DFT (PBEsol) run on monoclinic HfO2 (space group P21/c), Ti migration by the interstitial mechanism, path: the lowest for long-range travel along one line, charge +2 (remark: a change of spin could lower the barrier; not checked against measurements) finished: lowest eigenvalue of the saddle-point elastic dipole tensor relative to the orientation-averaged ground state (positive for lattice expansion) = 0.1 eV, second-largest eigenvalue of the migration dipole tensor P_sad − ⟨Pgs⟩, ground state averaged over its orientations, positive sign for dilation = 12.4 eV, largest principal value of the saddle-point elastic dipole tensor relative to the orientationally averaged ground-state dipole tensor (positive for lattice expansion) = 26.3 eV
PBEsol ΔSCF on HSE06 geometries run on HfO2/SiO2 on Si(001) (model 2), Si atom (bonded to 4 O at 1.61 to 1.64 Å; 2.3 Å into the amorphous SiO2 from the SiO2/HfO2 interface nearest the channel's upper face) in a stack (remark: atoms' shifts narrowly missed their lab check; one small model of the interface; the frozen core made Si's shifts 12% too large in test molecules; includes this model's interface dipole) finished: EB − ⟨EB⟩ for Si 2p (average taken inside the Si layer) = 3.66 eV, initial-state contribution to the Si 2p core-level shift relative to the mean line inside the Si = 1.64 eV, final-state contribution to the Si 2p core-level shift relative to the mean line inside the silicon = 2.02 eV
r2SCAN on r2SCAN+rVV10 geometries run on bare Cu(111), N atom (in C6H15InN; bonded to 3 C, and to Cu of the surface) of reacted (3-dimethylaminopropyl)dimethylindium (split into C6H15InN (on Cu) and CH3 (on Cu)), coverage 1.14 per nm² (remark: other products may be lower) finished: initial-state Bader charge of N (no core hole) = -1.08 e, q_Bader(N) with the core hole (hole charge included) = -1.12 e, number of electrons gained by the adsorbate on core-hole formation from Bader analysis, which overestimates the charge transfer = 0.52
harmonic transition-state theory on r2SCAN+rVV10//rev-vdW-DF2 run on the reaction SiHOCH(CH2N(CH3)2)(CH3)* → SiOCH(CH2N(CH3)2)(CH3)* + H* on Ni(111) (remark: the same calculation in rev-vdW-DF2 missed its lab check on barriers) finished: log₁₀ of the forward rate constant kf (s⁻¹) at 200 °C = 12.7, log₁₀ of the forward rate constant kf (s⁻¹) at 300 °C = 12.8, log₁₀ of the forward rate constant kf (s⁻¹) at 400 °C = 12.9, log10 of the reverse rate coefficient in s⁻¹ per surface site at 300 °C, for unit coverages of the reacting species = 10.1
r2SCAN+rVV10 run on α-AlF3(01-12) (CN = 5 site), ligand transfer F* + Sn(acac)2 → acac* + SnF(acac), which hands acac to a top Al atom (originally bonded to 5 F), 1.92 nm² slab cell (remark: this method missed its lab check on barriers; a higher saddle may lie on the way; a lower path may exist; the saddle covers only a later part of the step; the saddle may be that of another motion) finished: Ea from the initial state of the path = 0.29 eV, apparent activation barrier relative to the separated reactants = -1.93 eV, maximum energy climb along the path through desorption, from any state to a later one = 1.13 eV
rev-vdW-DF2 on r2SCAN+rVV10 geometries run on glassy CaMgSi2O6, reaction Mg-O + H2O → Mg-OH + H-O of one molecule with one Mg-O bond, at one 1.97 Å bond picked as typical, with the attacked Mg bonded to 6 O, and the leaving O to 1 Si, 1 Mg and 1 Ca at angles of 101° and 129° to the bond (remark: the same calculation in r2SCAN+rVV10 missed its lab check on reaction energies; a learned potential made the glass; other bonds change too; the search is unsure in glasses with a metal; the attacked bond doesn't fully break) finished: energy of the product minus that of the free molecule plus the empty glass = 0.31 eV
HSE06-D3(BJ)//r2SCAN+rVV10 run on NiCl2(10-14), reaction Ni* + 2 Cl* + 2 HCOOH(g) → Ni vacancy + Ni(HCOO)2(g) + 2 HCl(g) at a top Ni atom (originally bonded to 5 Cl), 1.44 nm² cell (remark: r2SCAN+rVV10 missed its lab check on which materials etch; another spin state is close in energy) finished: overall ΔE per removed atom = 3.75 eV
r2SCAN+rVV10//PBE0-D3(BJ) run on gas-phase reaction Al(CH3)2Cp → Al(CH2)Cp + CH4 (remark: the same calculation in ωB97M-V missed its lab check on main-group barriers) finished: Eyring activation enthalpy at 298 K (single step) = 289.0 kJ mol⁻¹
ωB97X-D3(BJ) run on the transition state of the gas-phase reaction MoH2Cp2 + SiH3NHSiH3 → MoH(N(SiH3)2)Cp2 + H2, singlet path; second reactant: a molecular model of an imide bridge; surface modeled: silicon nitride finished: magnitude of the imaginary vibrational frequency = 642 cm-1, d(Mo–H) of the additional bond between the reactants = 2.36 Å, Mo-H MBO (additional reactant–reactant bond) = 0.18, total Hirshfeld charge of the reactant 1 fragment = 0.66 e
LAK on r2SCAN geometries run on underdense amorphous InGaZnO4 of density 4.75 g/cm³, O atom (bonded to 1 In, 1 Ga and 1 Zn; 3.28 Å from the defect) at interstitial H (charge -1; as H on metal; nearest metals In at 1.7 Å, In at 3.0 Å, Ga at 3.2 Å, In at 3.3 Å and Zn at 3.6 Å) (remark: such values missed their lab check; a learned potential made the glass; usually not the lowest form at this charge) finished: ¹⁷O quadrupolar coupling constant C_Q = 5.00 MHz
r2SCAN meta-GGA run on Mg-doped InAs (F-43m, 5.6×10²⁰ cm⁻³, 3.12% of In sites substituted), ordered doping with neutral centers, lattice parameters constrained to undoped r2SCAN+rVV10 values, excluding spin-orbit coupling (remark: not checked against measurements) finished: rms hole–defect scattering matrix element of the dopant multiplied by supercell volume Ω, for q = 0.52 Å⁻¹ at 0.24 eV from the valence band maximum = 15 eV Å³
ωB97M-V without VV10//ωB97X-D3(BJ) run on gaseous AlCl2(NiPr2), name: dichloro(diisopropylamido)aluminium (remark: not checked against measurements) finished: electronic contribution to the mean static polarizability = 19.7 Å³
HSE06 on r2SCAN geometries run on ZnO (space group P63mc) doped with 2.6×10²¹ cm⁻³ Sn (6.25% of the Zn sublattice), periodically repeated neutral dopants, lattice constants fixed at the undoped r2SCAN values, no SOC (remark: not checked against measurements) finished: theoretical band gap of the pristine host = 2.514 eV, theoretical minimum filled-to-empty band gap E_gap of the doped material across the Brillouin-zone sampling points = 1.510 eV
DFT (PBEsol) run on otherwise hydrogen-saturated 2×1 silicon (001) surface, band of the symmetric Si-H stretch of SiH3 bonded to Ge (one mode per cell) at the reacting site after the step SiH3Cl(g) → SiH3* + Cl* (at neighbouring atoms of two dimers in one row (bare Ge and bare Ge)), 2.4 nm² per periodic cell (remark: not checked against measurements; the product may have lower forms) finished: infrared band strength per cell for out-of-plane polarisation = 17 km/mol
RPBE run on cubic zirconium trialuminide (remark: not checked against measurements) finished: squared intraband plasma frequency in energy units, ħ²ω_p² = 43.5 eV²
non-spin-polarized r2SCAN+rVV10//rev-vdW-DF2 run on reaction SiH2Br* → SiH2* + Br* on C54-TiSi2(131) (remark: the same calculation in rev-vdW-DF2 missed its lab check; these minima needn't be the lowest) finished: forward reaction barrier relative to the local minimum directly before the TS = 0.027 eV, reverse reaction barrier, Eb,rev, from the minimum reached by downhill relaxation from the TS to the product side = 0.487 eV
r2SCAN+rVV10 run on bare (0001)-oriented Ru, band of the antisymmetric C-H stretch of CH3 bonded to C (2 modes per cell) at the reacting site before the step Et* + H* → C2H6 (earlier: C2H6 dissociates at a bond to H), 1.0 nm² per periodic cell finished: average length of the bonds undergoing the stretching vibration = 1.093 Å, Cartesian spring constant between the bonded atoms along the internuclear axis = 30.0 eV/Å²
PBE0-D3(BJ) run on gas-phase reaction GaMe2(Me-amd) → GaMe(Me-amd) + Me, Me-amd: N,N'-dimethylacetamidinato (remark: not checked against measurements) finished: bond dissociation energy at 298 K (as an enthalpy) = 315.5 kJ mol⁻¹, ΔrS(298 K, 1 bar) = 162 J/(mol K)
rev-vdW-DF2 run on W2(O2CCF3)4(s), molecules joined by long bonds, space group P-1, 1 formula unit per primitive cell, hypothetical packing copied from the Mo analogue finished: ⟨W–O⟩ = 2.078 Å, mean bridged W-W distance = 2.218 Å, minimum intermolecular O–O distance = 2.76 Å, minimum intermolecular F–F distance = 2.74 Å, shortest intermolecular F···C distance = 3.06 Å, shortest intermolecular W···O distance = 2.72 Å
transition-state theory on r2SCAN+rVV10 (no better than guessing on published processes) run on bare Ru(0001) versus amorphous HfO2 with 6.7 OH per nm², initial uptake of tetrakis(tert-butoxo)hafnium after the inhibitor butanal (100 Pa; a full layer wherever it stays), precursor at 10 Pa (remark: this method missed its lab check on sticking probabilities; first steps on ideal surfaces, not a film's selectivity; one patch of a glass that a learned potential made; this approach missed its lab check on selectivity; uptake on HfO2 is rough; uptake on Ru(0001) may be too high) finished: log10 of the uptake rate ratio of Ru(0001) to HfO2 at 150 °C = -17.0, log10 of the uptake rate ratio of Ru(0001) to HfO2 at 250 °C = -15.6, log10 of the uptake rate ratio of Ru(0001) to HfO2 at 350 °C = -14.6
PBEsol on HSE06 geometries run on α-alumina, N_O-V_Al pair, charge -3, spin 1/2, about C1 symmetry, nucleus: Al with 6 O at 1.91 to 1.92 Å, part of the defect, 3.71 Å from the atom with the most spin (remark: the isotropic part lacks core polarization) finished: a_iso(²⁷Al) = -0.36 MHz, ²⁷Al dipolar hyperfine coupling b (A∥ = a_iso + 2b) = 0.40 MHz
r2SCAN + Boltzmann transport with a constant mean free path run on La2Ni2In (space group Pbam), after r2SCAN structural relaxation, unit cell with c < a < b (remark: this method missed its lab check; so anisotropic that a polycrystal's value can lie far from the mean) finished: ordinary RH (B ∥ a, B → 0, 295 K) = 1.40 ×10⁻¹⁰ m³/C, 295 K ordinary Hall coeff. (low field, B along b, − for electrons, + for holes) = -1.31 ×10⁻¹⁰ m³/C, low-field ordinary RH (295 K, H ∥ c) = -10.6 ×10⁻¹⁰ m³/C, 295 K ordinary Hall coeff. (low field, avg. over directions, − for electrons, + for holes) = -3.49 ×10⁻¹⁰ m³/C
rev-vdW-DF2//r2SCAN+rVV10 run on SnF4 surface with (001) orientation, reaction Sn* + NH3(g) → Sn(NH3)* at a top Sn atom (originally bonded to 6 F), 1.65 nm² slab cell (remark: not checked against measurements) finished: reaction energy of ligand uptake = -1.62 eV
RPBE on r2SCAN+rVV10 geometries run on one Sb atom on free-standing monolayer 1H-WS2 with a vacancy of one W and all its six S neighbours (remark: the same calculation in r2SCAN+rVV10 missed its lab check; the empty opening is metastable) finished: Eb at the lowest-energy site, relative to the free atom (positive = bound) = 6.39 eV, energy relative to an adatom on the pristine sheet at its deepest site = -6.48 eV
ωB97M-V//ωB97X-D3(BJ) run on gas-phase dissociation HMe-amd⁺ → Me-amd + H⁺, parent molecule: N,N'-dimethylacetamidine (remark: not checked against measurements) finished: E_diss at 0 K = 9.64 eV
ωB97X-D3(BJ) run on gaseous InMe2(NEt2), name: (diethylamido)dimethylindium finished: central atom–ligand distance d(In–C) = 2.139 Å, In–N distance = 2.024 Å, angle C-In-C = 133 degrees, C–In–N valence angle = 113 degrees
r2SCAN+rVV10 run on a 3-atom Rh cluster on graphene, lowest form found, unreacted with the surface (remark: this method missed its lab check) finished: binding energy per atom relative to isolated adatoms (positive = bound) = 1.12 eV, energy required to detach a single atom from the cluster onto the bare surface as an isolated adatom = 1.95 eV, energy per atom above the bulk-metal reference = 3.27 eV, average energy per atom needed to remove all atoms of the cluster from the surface to vacuum as free atoms = 2.52 eV
rev-vdW-DF2//r2SCAN+rVV10 run on bare (110) face of tungsten, methoxo(methyl)bis(methylcyclopentadienyl)hafnium adsorbed on a full inhibitor layer of butanethiol (bound by BuSH → C4H9* + S* + ½ H2; 2.7 per nm²), less one molecule per cell,, in-plane cell area 1.48 nm² (remark: not checked against measurements) finished: molecular adsorption energy (negative if bound) = -0.96 eV
r2SCAN meta-GGA run on self-trapped holes (a peroxide at charge +2) in amorphous In2O3, on atoms within a few Å of an O site at the top of the valence band, originally bonded to In at 2.14 Å, In at 2.21 Å, In at 2.31 Å, In at 2.31 Å (remark: a learned potential made the glass; not checked against measurements, and a related check on crystals missed; one site in one model; the holes would rather be in the valence band) finished: (0/+2) CTL below the CBM = 0.96 eV, (0/+2) CTL above the VBM = -0.01 eV
r2SCAN+rVV10//rev-vdW-DF2 run on SiClF adsorbed on the Si-terminated NiSi2(111) surface (remark: the same calculation in rev-vdW-DF2 missed its lab check) finished: E_form using HF, SiH4, HCl and H2 gases as references = -2.27 eV
r2SCAN+rVV10//rev-vdW-DF2 run on reaction MoCp(NH)* → MoCpN* + H* on Mo/N-terminated β-Mo2N(001) (remark: this method puts whole depositions too far uphill) finished: reaction energy E_rxn, non-interacting separate adsorbates = 0.49 eV
LAK on r2SCAN geometries run on amorphous oxide with a metal composition of In:Ga:Zn = 3:2:1, In atom (bonded to 5 O; 3.05 Å from the defect) at an O vacancy (charge 0; the missing O was bonded to 2 In and 1 Ga; nearest metals In at 1.7 Å, In at 1.8 Å, Ga at 2.4 Å, In at 3.0 Å and Ga at 3.4 Å) (remark: such values missed their lab check, which had only other elements; a learned potential made the glass) finished: quadrupole coupling constant C_Q of ¹¹⁵In = 231 MHz